Simulation summary

compound; symmetry; theory; remark; mixing energy relative to YWO4 and YMoO4 in the C2/c structure [meV per atom]
monoclinic Y2MoWO8; C2; HSE03; doubtful: the cell and its end members may not have kept one structure; -46.26